PBEsol predicts that YPtAu2 (I4/mmm) has a computed band gap of 0.0 eV.

r2SCAN gives AgAuS2 (P21/c) a lattice constant a of 6.171 Å, a lattice constant b of 8.832 Å and a lattice constant c of 6.443 Å.

HSE06+D3 gives an ultrathin sheet of Ge2PtSe2Te2 (C2/m) (1-layer) a cleavage energy of 0.2 J/m2.

LDA predicts that a (001)-oriented Ir2Rh surface (I4_1/amd) (11.4 Å thin film) (remark: doubtful: it includes the strain energy of another functional's geometry) has a surface energy of 3.2 J/m2.

PBEsol gives a (100)-oriented HfGeTe surface (P4/nmm) (5.8 Å thin film) a surface energy of 1.4 J/m2.

LDA predicts that a S atom occupying a Te lattice site (S_{Te}) (site 2 of 2) in La8Bi3Te4Se (R-3m) (1 out of 8) has a density of states within about 0.4 eV of the Fermi level of 0.476 states/eV per atom.

HSE06 predicts that CsLiCdO2 (P-1) has a formation energy of -1.3 eV/atom.

r2SCAN+rVV10 predicts that a Fe atom occupying a Mo lattice site (Fe_{Mo}) in W3MoS3Se5 (Pm) (1 out of 4) has a substitution energy of 3.2 eV.

TM gives Sb substituting for Pd in Pd3In (Pm-3m) (1 in 24) (remark: doubtful: it includes the strain energy of another functional's geometry) a substitution energy of -1.2 eV.

HSE06 gives Na substituting for Zr in ZrPtPd2 (P4/mmm) (1 in 8) (remark: doubtful: the average over energy may be far from the value at the Fermi level itself, and can even change the other way) a density of states within about 0.4 eV of the Fermi level of 0.216 states/eV per atom.

r2SCAN predicts that a (100) slab of BaMgIn3 (thickness: approx. 7 Å) has a density of states within about 0.2 eV of the Fermi level of 0.762 states/eV per atom.

HISS predicts that Sc substituting for Ni in Ni2In3 (P-3m1) (8.33% Sc) has a density of states within about 0.4 eV of the Fermi level of 0.239 states/eV per atom.

mBEEF gives neutral Al on the Si site (Al_{Si}) in RuRhAlSi (F-43m) (32-atom supercell) a density of states within about 0.4 eV of the Fermi level of 0.248 states/eV per atom.

r2SCAN predicts that In2Ga2N3As (Cm) has a transverse speed of sound in a polycrystal of 2.798 km/s and an elastic Debye temperature of 369.6 K.

PET-OMat-S (machine-learned potential) predicts that Fe2Ir3Zn (P4/mmm) has a volume of 13 Å³/atom.

r2SCAN predicts that Ir5RhCo10 (C222) has a mean distance from Ir to its 12 nearest neighbours of 2.608 Å.

PBEsol predicts that the (0001) surface of Co (P6/mmm) (10.4 Å film) has a density of states within about 0.2 eV of the Fermi level of 0.870 states/eV per atom, a spin polarisation near the Fermi level of -57.75 % and a largest spin moment on one atom of 1.996 μB.

BEEF-vdW gives a (100)-oriented ScPtCu surface (I4mm) (8.4 Å thin film) a density of states within about 0.2 eV of the Fermi level of 0.472 states/eV per atom.

PBEsol predicts that a (100)-oriented Y2Pd2In surface (P4/mbm) (15.3 Å thin film) has a work function of 3.3 eV.

PET-OMat-S (machine-learned potential) gives a (10-10)-oriented Ca2Pd3Sb surface (P6_3/mmc) (14.5 Å thin film) a surface energy of 0.9 J/m2.

EAM (force field) predicts that a (10-10)-oriented Ta5Mo surface (P-3m1) (15.9 Å thin film) has a surface energy of 2.5 J/m2.

r2SCAN predicts that a Ge atom occupying an In lattice site (Ge_{In}) (next to 3 Cu, 6 In and 2 Ni) in NiCuIn3 (P3m1) (1 out of 18) has a lattice constant a of 4.465 Å, a lattice constant c of 5.247 Å, a mean distance from the doped site to its 11 nearest neighbours of 2.892 Å and a change in volume per atom of -0.706 %.

HSE06 gives the (11-20) surface of Mg2Zn3Se2Te3 (R3m) (8.5 Å film) a computed smallest direct gap of 2.729 eV.

HSE06 predicts that Pt3Ni4Al7 (P4/mmm) has a density of states within about 0.4 eV of the Fermi level of 0.305 states/eV per atom.